Computed values

amorphous SiO2 with 4.1 OH per nm², reaction O-H* + SiMe3(NMe2) → O-SiMe3* + HNMe2 (first ligand exchange), 1.45 nm² cell / RPBE//r2SCAN+rVV10 (remark: r2SCAN+rVV10 missed its lab check on barriers; a barrierless path may exist; a higher saddle may lie on the way; one patch of a glass that a learned potential made; the saddle covers only a later part of the step) / activation barrier (largest rise from a minimum to a saddle) 0.89 eV
bare (-111) surface of monoclinic ZrO2, etch step F2(g) → F (on 1 O and 1 Zr) + F (on 1 Zr), with the surface's Zr-O parted (F2 breaking its F-F bond), periodic slab with a lateral area of 1.33 nm² / r2SCAN+rVV10 (remark: not checked against measurements; no saddle was found) / activation barrier (from the start of the path) 0.00 eV